Q: What does HSE give for Al on Hf's site next to N on O's site in HfO2 in Pca21 (charge +3, spin 1/2, on the O site with 3 Hf at a mean 2.10 Å, about C1 symmetry, nucleus: O with 1 Al at 1.89 Å and 3 Hf at 2.15 to 2.26 Å, 2.59 Å from the atom with the most spin) (remark: the electron may be partly the host's own)?
A: The principal ¹⁷O hyperfine value (smallest in size) is 1.39 MHz, the principal ¹⁷O hyperfine value (middle in size) is 1.61 MHz, the principal ¹⁷O hyperfine value (largest in size) is -4.79 MHz and the core-polarization part of the isotropic ¹⁷O hyperfine coupling is 1.38 MHz.

Q: What does r²SCAN give for hexagonal ZnO (P63mc) in which Mo substitutes for 1.39% of the Zn (dopant concentration 5.9×10²⁰ cm⁻³) (non-SOC calculation, ordered array of charge-neutral dopants, undoped r2SCAN cell parameters, dopant point group 3m) (remark: not checked against measurements)?
A: The Fermi level above the conduction band edge (undoped host with as many electrons in jellium) is 1.222 eV.

Q: What does r2SCAN+rVV10 give for the band of the Ge-S stretch of SH bonded to Ge (4 modes per cell) on fully passivated Ge(100)-2×1 with one SH on each dimer atom along one side of the row and one H on each along the other (A_cell = 1.3 nm²) (remark: not checked against measurements)?
A: The infrared intensity (per cell, field normal to the surface) is 21 km/mol.

Q: What does r2SCAN ΔSCF on r2SCAN+rVV10 geometries give for a C atom (in C7H20NSi, which has no bond to the surface; bonded to 3 H and C; 4.3 Å above the adsorbate-free surface's top heavy atom) of reacted SiMe3(NEt2) (turned into C7H20NSi (with H from the slab, with no bond to the surface)) on surface-hydroxylated anatase TiO2(001) (4.7 OH_t/nm²) (areal coverage of 0.78 per square nanometer) (remark: not checked against measurements; the real surface's full reconstruction is left out; other products may be lower)?
A: The core-level C 1s binding-energy shift (relative to C bonded to 3 H and C in gaseous SiMe3(NEt2)) is 1.47 eV, the initial-state part of the C 1s shift (relative to C bonded to 3 H and C in gaseous SiMe3(NEt2)) is 2.17 eV and the final-state (screening) part of the C 1s shift (relative to C bonded to 3 H and C in gaseous SiMe3(NEt2)) is -0.70 eV.

Q: What does HSE06 on r2SCAN geometries give for the O atom (of those within 4 Å) whose 1s level changes most at an O vacancy (charge 0) in non-crystalline In-Zn oxide of metal composition In:Zn = 1:5 (remark: such values missed their lab check; a learned potential made the glass; some sites may ionize in a larger cell; some sites include a lasting rearrangement of the glass)?
A: The size of the quadrupole coupling C_Q of ¹⁷O (mean over 24 sites) is 2.51 MHz, the size of the quadrupole coupling C_Q of ¹⁷O (lowest of 24 sites) is 0.86 MHz, the size of the quadrupole coupling C_Q of ¹⁷O (highest of 24 sites) is 4.46 MHz, the scatter (1σ) of the size of the quadrupole coupling C_Q of ¹⁷O (over 24 sites) is 1.13 MHz, the size of the quadrupole coupling C_Q of ¹⁷O (mean over the 9 sites where it's bonded to 1 In and 3 Zn) is 2.34 MHz and the size of the quadrupole coupling C_Q of ¹⁷O (mean over the 8 sites where it's bonded to 4 Zn) is 2.42 MHz.

Task: estimate the HSE result for Pd on Al's site in ScAl7N8 in Cm (an ordered alloy, on the 2a site with 4 N neighbours at a mean 1.91 Å) (remark: less sure for a partly filled d or f shell; the host's gap may be too narrow).
Answer: transition level above valence band (-1/-2) 3.17 eV, transition level below conduction band (-1/-2) 2.17 eV, transition level above valence band (-2/-3) 4.17 eV and transition level below conduction band (-2/-3) 1.17 eV

Q: What does r2SCAN ΔSCF give for an In atom (with a share of the trapped electrons; neighbours O at 2.18, 2.48 and 2.50 Å; nearest metal Zn at 3.24 Å; 2.26 Å from the defect) at an O vacancy holding two H (charge 0; as one H on metal and a hydroxyl; the missing O was bonded to 3 In; nearest metals In at 2.0 Å, In at 2.2 Å, In at 2.3 Å, Zn at 3.0 Å and In at 3.2 Å) in amorphous InGaZnO4 (remark: not checked against measurements; a learned potential made the glass; includes a lasting rearrangement of the glass)?
A: The core-level In 3d binding-energy shift (relative to its element's mean in the defect-free film) is -0.48 eV.

Q: What does r2SCAN on r2SCAN+rVV10 geometries give for the reaction Si-O + HCl → Si-Cl + H-O of one molecule with one Si-O bond in SiO2 (amorphous, low density) (one representative site, d(Si–O) = 1.62 Å, ∠Si–O–Si = 123°, attacked Si bound to 4 O, leaving O to 2 Si) (remark: not checked against measurements; the glass is a bond-switching model)?
A: The energy of the molecule beside the bond before it reacts (relative to the free gas and the empty glass) is -0.16 eV.

Task: estimate the LAK on r2SCAN geometries result for an O atom (bonded to 1 In, 1 Ga and 1 Zn; 3.84 Å from the defect) at an O vacancy (charge 0; the missing O was bonded to 1 Ga and 3 Zn; nearest metals Zn at 1.4 Å, Ga at 1.6 Å, Zn at 2.4 Å, Zn at 2.6 Å and Zn at 3.3 Å) in amorphous In-Ga-Zn-O (In:Ga:Zn = 1:3:6) (remark: such values missed their lab check; a learned potential made the glass; includes a lasting rearrangement of the glass).
Answer: quadrupole coupling C_Q of ¹⁷O 3.39 MHz

Task: estimate the r2SCAN molecular dynamics result for one impact of a neutral 25 eV Ne atom on pristine Si(100) in the p(2×2) asymmetric-dimer structure (θi = 0° from the normal, aim point 0.1 Å off the topmost Si, impact parameter b = 0.10 Å (top Si) and 1.82 Å (Si, 1.4 Å deep), T_slab = 0 K, depth = 0 at the topmost host atom, positive downward) (remark: one trajectory, not a mean).
Answer: gain in potential energy (at 52.3 fs) 9.21 eV, gain in potential energy (at 93.6 fs) 16.39 eV and gain in potential energy (at 513.4 fs) 9.96 eV

Task: estimate the r²SCAN result for Si3Ge (space group P-4m2) in which Tl replaces 1.04% of the Si atoms (3.8×10²⁰ cm⁻³) (long-range-ordered alloy, q = 0 dopant with periodic images, nearest neighbors 2 Si and 2 Ge, r2SCAN lattice of the undoped host, site point group mm2, no SOC) (remark: the same calculation in HSE06 missed its lab check; another form is close in energy, and other methods may prefer it).
Answer: optical effective mass (undoped host with as many holes in rigid bands) 0.324 m_e and unscreened plasma energy (undoped host with as many holes in rigid bands) 1.27 eV

Q: What does r²SCAN give for F on O's site next to F on O's site in alpha-quartz GeO2 in P3121 (in its lowest form at each charge) (remark: the pair may not be bound; not checked against measurements)?
A: The relaxation volume (charge +2, Fermi level at the valence band top) is -3.1 Å³, the relaxation volume (charge +2, Fermi level at the conduction band bottom) is 10.2 Å³, the slope of the formation energy with tensile biaxial strain in the (001) plane (charge +2, Fermi level at the valence band top) is 32 meV/%, the slope of the formation energy with tensile strain under uniaxial stress along [100] (charge +2, Fermi level at the valence band top, minimum over orientations) is -12 meV/% and the slope of the formation energy with tensile strain under uniaxial stress along [100] (charge +2, Fermi level at the valence band top, maximum over orientations) is 27 meV/%.

Task: estimate the GGA-PBEsol result for the magnesium interstitial (Mg_i) in zincblende aluminum antimonide (q = +2).
Answer: on-site force constant of Mg (in any direction) 3.7 eV/Å²

Q: What does r²SCAN give for an In atom (bonded to 5 O; 3.57 Å from the defect) at interstitial H (charge -1; as a hydroxyl; nearest metals In at 2.7 Å, Zn at 2.7 Å, Zn at 2.7 Å, Ga at 2.9 Å and Zn at 3.0 Å) in amorphous In-Ga-Zn-O (In:Ga:Zn = 2:1:2) (remark: such values missed their lab check, which had only other elements; a learned potential made the glass; metals trap two of the electrons, and in HSE06 such forms are almost never as stable as charge +1; includes a lasting rearrangement of the glass)?
A: The quadrupole coupling C_Q of ¹¹⁵In is 101 MHz and the field-gradient asymmetry η is 0.67.

Q: What does rev-vdW-DF2 on r2SCAN+rVV10 geometries give for one Sr atom on free-standing monolayer 1T-ZrS2 with two S vacancies, one in each face and as close as they can be (remark: not checked against measurements; the empty opening is metastable; assumes that the spin changes freely)?
A: The barrier to pass through the sheet from where it lands is 1.64 eV.

Q: What does r²SCAN give for the F-decorated (21-31) twin boundary of hcp-Ru (substitutional solute on the Ru site, 3.21 atoms nm⁻²) (remark: the solute changed the boundary's structure)?
A: The shortest F-Ru distance is 2.10 Å, the Bader charge of the F solute is -0.71 e and the expansion normal to the boundary, relative to the clean one is -0.15 Å.

Q: What does ωB97M-V/SMD//B3LYP-D4 give for the second transition state in the aqueous cleavage of the Si-N bond of Si(OSiH3)(NH2)2-NHSiH3 (a cluster model of silicon oxynitride) by H2PO4⁻ (3 further explicit waters, etchant at 1 mol/L, associative path; at this point: H transfer)?
A: The Si-N Wiberg bond order (bond to the leaving group) is 0.55, the intrinsic atomic orbital charge on the central Si is 1.76 e and the intrinsic atomic orbital charge on the leaving N is -1.08 e.

Task: estimate the transition-state theory on r2SCAN+rVV10 result for Mo adatom on graphene, biaxial tensile strain ε = 1.5%, single-adatom limit (remark: this method missed its lab check on barriers; functionals disagree on its spin; the prefactor is assumed, and may be tenfold off; only a scale, as the barrier is under 3 kT).
Answer: rate per path of hopping in the easiest direction (25 °C) 4.9e+12 s⁻¹, rate per path of hopping in the easiest direction (100 °C) 6.5e+12 s⁻¹, rate per path of hopping in the easiest direction (250 °C) 9.5e+12 s⁻¹ and rate per path of hopping in the easiest direction (400 °C) 1.3e+13 s⁻¹

Q: What does HSE give for the zirconium–oxygen complex (Zr_Y–O_i) in cubic yttrium oxide (ground-state structure at each charge state q) (remark: the supercell may bias an open shell's anisotropy; unreliable, as a carrier is only weakly bound; not checked against measurements)?
A: The lowest principal value of the elastic dipole (positive if it expands the crystal) (charge -2, Fermi level at the valence band top) is 1.6 eV, the middle principal value of the elastic dipole (positive if it expands the crystal) (charge -2, Fermi level at the valence band top) is 4.0 eV and the highest principal value of the elastic dipole (positive if it expands the crystal) (charge -2, Fermi level at the valence band top) is 7.6 eV.

Q: What does ωB97M-V/SMD//B3LYP-D4 give for the first Si-N cleavage intermediate (silicon nitride cluster model SiF3-N(SiH3)2, etching species HF2⁻, aqueous) (6 further explicit waters, etchant at 1 mol/L, associative path; at this point: adduct)?
A: The Si-N Wiberg bond order (bond to the leaving group) is 0.74, the intrinsic atomic orbital charge on the central Si is 1.99 e and the intrinsic atomic orbital charge on the leaving N is -1.34 e.

Q: What does DD-r2SCAN give for arsenic on the oxygen site (AsO) in monoclinic zirconia in P2_1/c (O site in a shell of 3 Zr, mean radius 2.09 Å, charge states +3 and +2 with net moments of 0 μB and 1 μB respectively, the +3 state being metastable) (remark: it has rearranged away from the named sites; one charge is never the lowest (negative U); other motions may carry the capture; the host also self-traps holes; such barriers missed their lab check, and real ones can be far lower)?
A: The Marcus capture barrier (hole capture at charge +2) is 0.42 eV.

Q: What does r2SCAN+rVV10 give for a C atom (bonded to 3 H and B) of intact adsorbed BMe3 on bare (010) surface of NiSi (space group Pnma, b < a and b < c) (areal coverage of 0.89 per square nanometer) (remark: the thin slab distorts; the surface is metastable, as it has a lower form)?
A: The shortest bond length C-H is 1.09 Å, the longest bond length C-H is 1.10 Å, the bond length C-B is 1.60 Å and the height above the adsorbate-free surface's top heavy atom is 2.8 Å.

Task: estimate the r2SCAN + defect scattering theory result for Hf on Si's site near Si on Co's site in cubic cobalt disilicide (CoSi2) in Fm-3m (remark: not checked against measurements).
Answer: residual resistivity in the dilute limit 16.7 μΩ cm per at.%

Q: What does r²SCAN give for cubic niobium nitride (NbN) in Fm-3m (under uniaxial tension along [211], all other stress components relaxed) (remark: in r2SCAN the structure is unstable, or nearly so, even before it's strained)?
A: The distance between the Nb-N neighbours that the load stretches most (at 0% tensile strain) is 2.206 Å, the distance between the Nb-N neighbours that the load stretches most (at 1% tensile strain) is 2.210 Å, the distance between the Nb-N neighbours that the load stretches most (at 2.5% tensile strain) is 2.219 Å, the distance between the Nb-N neighbours that the load stretches most (at 5% tensile strain) is 2.237 Å, the distance between the Nb-N neighbours that the load stretches most (at 7.5% tensile strain) is 2.257 Å and the distance between the Nb-N neighbours that the load stretches most (at 10% tensile strain) is 2.275 Å.